Calculated properties

With ωB97M-V//ωB97X-D3(BJ), we obtain for gaseous TaCl2(NMe2) (name: dichloro(dimethylamido)tantalum) (remark: not checked against measurements; a ground state's spin is unsure; spin-contaminated) a vertical ionization potential of 6.66 eV, an IP_ad of 6.56 eV, an electron affinity (vertical) of 0.39 eV and an adiabatic electron affinity of 0.83 eV. With r2SCAN+rVV10, we obtain for the reaction PH3(g) → PH2* + H* (dissociative adsorption) at the two atoms of one dimer (bare Si and bare Si) on clean (2×1)-reconstructed Si₀.₂₅Ge₀.₇₅(001) under −3.0% epitaxial strain, matched to Si (2.36 nm² simulation cell) (remark: this method missed its lab check on barriers; one random arrangement of the alloy) a forward reaction barrier from the adsorbed state of 0.72 eV, an E_TS − E(separated reactants) of -0.50 eV and a reverse reaction barrier of 1.81 eV. Calculations on Hf(NMe2)4 adsorbed on hydroxylated wurtzite ZnO(10-10), with 3.0 terminal OH, 3.0 bridging OH and 3.0 H2O per nm² (adsorbed as the whole molecule, 0.75 per square nanometre) with r2SCAN+rVV10 (remark: at best metastable, as a reacted form is lower in r2SCAN+rVV10) yield a shortest Hf(adsorbate)-O(surface) bond length of 2.19 Å, a smallest H-acceptor separation among surface-donated O-H···N hydrogen bonds of 1.55 Å, a maximum adsorption-induced Hf–N bond length change of 0.109 Å, a maximum adsorption-induced C–N bond length change of 0.019 Å and a maximum adsorption-induced C–H bond length change of -0.012 Å. With r2SCAN-D4//ωB97X-D3(BJ), we obtain for the gas-phase dissociative electron attachment e⁻ + GaCpMe → GaCp + CH3⁻ (remark: not checked against measurements) a 0 K thermochemical threshold energy of 0.40 eV.